Calculated properties

Formula  Space group  Case  Functional  Remark  Result
IrCl(CO)3 + SiHCl3 → Ir(SiCl3)(CO)3 + HCl silylation transition state in the gas phase  -  singlet PES, step 1/2  ωB97X-D3(BJ)  -  unsigned imaginary frequency νi 104 cm-1; d(Ir–H) of the additional bond between the reactants 1.84 angstrom; Ir-H Mayer bond order (extra bond between the reactants) 0.20; sum of Hirshfeld atomic charges Σq over the fragment from reactant 1 0.05 e
Ti  P63/mmc  dissolved Sb  PBEsol on r2SCAN geometries  the same calculation in r2SCAN missed its lab check on differences between solutes  equilibrium activation energy for diffusion by the vacancy mechanism, relative to its most stable site 2.66 eV